| crystal | symmetry | case | functional | nuclear quadrupole coupling constant (NQCC) of gallium-69 [MHz] | ∫(ρ↑ − ρ↓) dV over the atom's Voronoi cell [electrons] |
|---|---|---|---|---|---|
| Ga1 In1 O4 Zn1 | P2/m | Cr-on-Ga substitution, Ga and Zn ordered in rows, charge +1, spin 1, about Cs symmetry, nucleus: Ga with 4 O at 1.87 to 1.88 Å, 3.18 Å from the atom with the most spin | DD-PBE0 on HSE06 geometries | 9.26 | 0.004 |